DFT results

When rhombohedral Ge1 Mg1 O6 Si1 Zn1 (R3) (-1.5% biaxial strain in the (0001) plane) is calculated with PBEsol, the electron effective mass m* is 0.32 m₀.
We ran PBEsol on monoclinic ordered Ta0.25Nb0.75N (C2) (remark: doubtful: the k-points may have missed a band edge, or a crossing of bands) and found that its electron effective mass m* is 0.48 m₀.
When SnHf5N8 (F-43m) is calculated with PBE, the electron effective mass m* is 0.37 m₀.
We ran MS2 on a sheet of ZrPtS2Se2 (+1.5% uniaxial strain along a shortest lattice vector) and found that its electron effective mass m* is 0.41 m₀.
When an isolated sheet of Mo1 S1 Se1 (+1.6% uniaxial strain in its plane, at right angles to a shortest lattice vector, other dimensions held) is calculated with PBE, the electron effective mass m* is 0.49 m₀.
We ran PBEsol on monoclinic Nb1 O5 V1 (Cm) and found that its electron effective mass m* is 1.21 m₀.
We ran optB88-vdW on KNaSeO4 (P-3m1) and found that its electron effective mass m* is 0.55 m₀.
We ran r2SCAN on SrC2N2Se2 (C2/c) (remark: doubtful) and found that its electron effective mass m* is 1.40 m₀.
When rhombohedral Ag1 F2 H2 Lu1 (R3m) is calculated with PBE+D3(BJ) (remark: doubtful), the electron effective mass m* is 0.53 m₀.
When cubic K1 Na1 Nb1 O6 Sb1 (F-43m) (+3% biaxial strain in the (110) plane) is calculated with PBEsol (remark: doubtful), the electron effective mass m* is 0.33 m₀.
When tetragonal Ga2 S2 Te1 (I4_1md) (-2.4% biaxial strain in the (001) plane) is calculated with PBEsol, the electron effective mass m* is 0.35 m₀.
When tetragonal La1 Mg1 O4 Sc1 (I4mm) is calculated with PBEsol, the electron effective mass m* is 0.63 m₀.
We ran revTPSS on Sr2HfGeO6 (Fm-3m) (on the lattice of Sr2HfSnO6) and found that its electron effective mass m* is 0.33 m₀.
When perovskite MgGeO3 (-3% uniaxial strain along [001]) is calculated with PBEsol, the electron effective mass m* is 0.39 m₀.
We ran LAK on HfGeO4 (Cmmm) (+2% biaxial strain in the (001) plane, other dimensions held) and found that its electron effective mass m* is 0.36 m₀.
We ran LDA on Cd3Zn3S5Se (P3m1) and found that its electron effective mass m* is 0.11 m₀.